DFT results

HSE06 gives the vacancy-yttrium pair (Va_O–Y_Hf) in ferroelectric orthorhombic HfO2 (charge 0, spin 1/2, on the O site with 3 Hf at a mean 2.10 Å, about C1 symmetry, nucleus: O with 4 Hf at 2.09 to 2.33 Å, 2.2 Å from the atom with the most spin) (remark: the electron may be partly the host's own; the sign means little, as η is near 1) a ¹⁷O quadrupolar coupling constant CQ of 0.96 MHz and an EFG asymmetry parameter η of 0.99.

HSE06 gives migration of the ruthenium interstitial in anatase TiO2 (I4_1/amd, tetragonal) (path: the lowest for long-range travel, charge +4) (remark: not checked against measurements) a migration barrier of 1.56 eV.

transition-state theory on ωB97M-V//r2SCAN+rVV10 predicts that the reaction O-AlMe(OiPr)* + OH → O-Al(OH)(OiPr)* + Me (ligand's substitution by a radical; following O-H* + AlMe2(OiPr) → O-AlMe(OiPr)* + CH4; the grafted Al is bonded to one O and one OH of the surface) on α-cristobalite SiO2(101) with 4.9 single silanols per nm² (1.63 nm² cell) (remark: not checked against measurements; a barrierless path may exist; an electron probably moves on adsorption; the saddle may be that of another motion; the surface has already gained unpaired spins) has a log10 k_ads→TS (k in s⁻¹) at 100 °C of 8.4, a log10 k_ads→TS (k in s⁻¹) at 200 °C of 9.3, a log10 k_ads→TS (k in s⁻¹) at 300 °C of 9.9 and a log10 k_ads→TS (k in s⁻¹) at 400 °C of 10.3.

LAK on r2SCAN geometries predicts that an O atom (bonded to 2 In and 2 Zn; 2.70 Å from the defect) at an O vacancy with one H 3.9 Å away (charge -1; as H on metal; the missing O was bonded to 2 In and 1 Ga; the metals nearest to the vacant site are In at 1.6 Å, In at 2.0 Å, In at 2.9 Å, In at 3.5 Å and Ga at 3.5 Å) in amorphous InGaZnO4 of low density (5.24 g/cm³) (remark: such values missed their lab check; a learned potential made the glass; metals trap two of the electrons, and in HSE06 such forms are almost never as stable as charge +1) has a ¹⁷O quadrupole coupling constant (C_Q) of -2.15 MHz.

optB88-vdW//rev-vdW-DF2 gives TaI2(ads) → TaI(ads) + I(ads) on Al3Ta(110) (Al termination, C precoverage 9.3 nm⁻²) (in-plane cell area 1.4 nm²) (remark: the same calculation in rev-vdW-DF2 missed its lab check on clean surfaces' barriers; the layer has a lower arrangement that the search missed; the surface itself rearranges; counts from the reactant's rearranged layer; the top may be too high, as its layer is in a higher form than the reactant's; the search may have missed a lower arrangement of the layer; may include a further rebuilding of the surface) a transition-state energy relative to that on the clean surface, both referenced to the gas phase of -1.80 eV.

r2SCAN+rVV10//rev-vdW-DF2 predicts that the SiI3OCH3 adsorbate on the Si termination of HfSi(210) (axis convention b < c < a) (remark: the same calculation in rev-vdW-DF2 missed its lab check; an adsorbate has partly split; some starts fell apart, so it may be short-lived) has an adsorption energy (negative values indicate binding) of -2.57 eV and a formation energy, gas references CH4, H2O, SiH4, HI and H2 of -4.36 eV.

transition-state theory on RPBE with PBEsol's prefactor predicts that a single Co adatom on Ru(0001) with Zn in a quarter of its top layer (remark: not checked against measurements; the added element's arrangement is assumed) has an adatom hop rate per path along the easy diffusion direction at 25 °C of 0.069 s⁻¹, an adatom hop rate per path along the easy diffusion direction at 100 °C of 40 s⁻¹, an adatom hop rate per path along the easy diffusion direction at 250 °C of 56000 s⁻¹ and an adatom hop rate per path along the easy diffusion direction at 400 °C of 3.1e+06 s⁻¹.

PBEsol on HSE06 geometries predicts that a rhodium substitutional on indium (Rh_In) in bixbyite In2O3 (charge +1, spin 1/2, on the In site with 6 O at a mean 2.18 Å, about Ci symmetry, nucleus: In with 6 O at 2.13 to 2.27 Å, 3.34 Å from the atom with the most spin, mean of 2 alike) (remark: the isotropic part lacks core polarization) has an isotropic hyperfine coupling constant a_iso for ¹¹⁵In of -28.5 MHz and a b(¹¹⁵In) (A∥ = a + 2b) of 0.40 MHz.